Simulation summary

Task: estimate the r²SCAN+U result for Cs2NiO4 (Pnma).
Answer: net magnetic moment μ 0.00 Bohr magnetons per atom

Q: What does r²SCAN+rVV10 give for Sr3InAs3 (Pnma)?
A: The net magnetic moment μ is 0.00 Bohr magnetons per atom.